Computed values

r²SCAN gives monoclinic TaNbW2S5O3 [No. 8] an enthalpy of formation of -1.30 eV per atom.